monoclinic ZrO2, substitutional technetium impurity at the zirconium site, charge -3, spin 1, about C1 symmetry, nucleus: O with 3 Zr at 2.06 to 2.16 Å, 2.96 Å from the atom with the most spin; HSE06 (remark: this charge is never the stable one; the ground state is unsure); isotropic ¹⁷O hyperfine coupling a: -12.3 MHz; axial ¹⁷O hyperfine coupling b (A∥ = a + 2b): -2.03 MHz; quadrupole coupling eQVzz/h of ¹⁷O: -0.45 MHz; field-gradient asymmetry η: 0.18; net spin on the atom (in its Voronoi cell): 0.037 electrons; net s spin on the atom (in its PAW sphere): 0.003 electrons
one Ar atom on free-standing monolayer 1H-MoSe2 with one Se vacancy in the upper face, at the transition state for passing through; r2SCAN+rVV10 (remark: bonds of the sheet break open; new bonds form within the sheet); harmonic wavenumber of the guest with the sheet held still (highest mode): 333 cm-1; harmonic wavenumber of the guest with the sheet held still (2nd highest mode): 191 cm-1; imaginary wavenumber along the path with the sheet held still: 103 cm-1
4H-SiC (space group P6_3mc), interstitial nitrogen atom paired with a substitutional nitrogen impurity at the carbon site, on the quasi-cubic site of C, net spin 1 μB at charge +1 and 0 μB at charge 0, in a metastable form at charge 0; HSE06 (remark: it has rearranged away from the named sites; the carrier changes its orbital on the way; such barriers missed their lab check, and real ones can be far lower); Marcus capture barrier (hole capture at charge 0): 0.05 eV
clean (100) facet of the cubic polymorph of TaN (distorted structure), surface Ta atom (bonded to H and 5 N; 0.6 Å below the adsorbate-free surface's top heavy atom; one of 3 alike) beside intact adsorbed trisilylamine, coverage 0.65 per nm²; r2SCAN on r2SCAN+rVV10 geometries (remark: the thin slab distorts; the surface is metastable, as it has a lower form; at best metastable, as a reacted form is lower; a bond of the surface opens); Bader charge of Ta (ground state): 1.72 e; Bader charge of Ta (with the core hole, counting its charge): 1.22 e; range of the initial-state Ta 4f7/2 shifts over the like atoms (highest less lowest): 0.17 eV
rhombohedral LiNbO3(10-11) (space group R3c), LiNbO3-type structure, 16.9 Å slab, with a stepped cut in a cell of 5.50 × 9.11 Å at 94°, on one of the slab's two faces, for the outermost O atom; r2SCAN (remark: may depend on the slab's thickness; the slab may have begun to change phase, so it may depend on the thickness); Bader charge: -0.90 e; shortest O-Nb distance: 1.703 Å
bixbyite In2O3, substitutional iron impurity at the indium site, S6-symmetric In site, charge +1, 4 unpaired electrons, no free-carrier scattering, 1e20 defects/cm³; HSE06 (partly with r2SCAN force constants) + T-matrix and Boltzmann transport (remark: the same calculation in r2SCAN missed its lab check on dopants that give free carriers; leaves out scattering by the defect's spin or reorientation; the change in the bonds probably reaches beyond the atoms calculated); lattice thermal conductivity at 300 K (with only the defect's mass change): 12.5 W/(m K)
gaseous Ca(allyl)2, name: bis(allyl)calcium; G0W0@ωB97X-D3(BJ)//ωB97X-D3(BJ) (remark: not checked against measurements); binding energy of occupied level 2 (counted from the highest, with levels of like energy grouped): 10.9 eV; binding energy of occupied level 3 (counted from the highest, with levels of like energy grouped): 11.5 eV; binding energy of occupied level 4 (counted from the highest, with levels of like energy grouped): 12.6 eV; binding energy of occupied level 5 (counted from the highest, with levels of like energy grouped): 13.1 eV; binding energy of occupied level 6 (counted from the highest, with levels of like energy grouped): 14.4 eV; binding energy of occupied level 7 (counted from the highest, with levels of like energy grouped): 15.8 eV
hafnon (HfSiO4), substitutional aluminum impurity at the silicon site paired with a substitutional aluminum impurity at the silicon site, in its lowest form at each charge; HSE06 (remark: not checked against measurements); change in formation energy at a hydrostatic volume change of -1.5% (charge 0): 181 meV; change in formation energy at a hydrostatic volume change of +1.5% (charge 0): -187 meV; change in formation energy at -2% biaxial strain in the (001) plane (charge 0): 53 meV; change in formation energy at +2% biaxial strain in the (001) plane (charge 0): -63 meV; change in formation energy at -1% strain under uniaxial stress along [100] in the most favourable orientation (charge 0): -8 meV; change in formation energy at +1% strain under uniaxial stress along [100] in the most favourable orientation (charge 0): -38 meV